DFT results

- ordered AgSe₀.₂₅S₀.₇₅ (Pm): PET-OMat-S (machine-learned potential) formation energy 0.01 eV per atom
- K₃Ag₃AsP (R3m): PBEsol formation energy -0.33 eV per atom
- MgTa3B8 (P6/mmm): r²SCAN formation energy -0.59 eV per atom
- VMoSi₂C₄ (P3m1): r2SCAN-L formation energy 0.00 eV per atom
- CdBeZn₂S₄ (cadmium beryllium zinc sulfide) (R3m): r2SCAN+SOC (remark: doubtful: it includes the strain energy of another functional's geometry) formation energy -0.94 eV per atom
- V-Ag-Ni compound V₆AgNi (Pm3̄): LDA formation energy 0.06 eV per atom
- Cd4S3Se (I4/mmm): PBEsol formation energy -0.53 eV per atom
- La₄Se₃SCl₄ (Pm): PBEsol formation energy -2.28 eV per atom
- Nb-Cu-Au-Zn compound Nb₃CuAu₂Zn₆ (Cmmm): r2SCAN+SOC formation energy -0.16 eV per atom
- NaAlSnTe₃Se (P1): AM05 formation energy -0.47 eV per atom
- ordered Ba₀.₅Ca₀.₅AgSn (Imm2): mBEEF formation energy -0.61 eV per atom
- chalcopyrite AgTlSe2 (I-42d): MS2 (remark: doubtful: it includes the strain energy of another functional's geometry) formation energy -0.13 eV per atom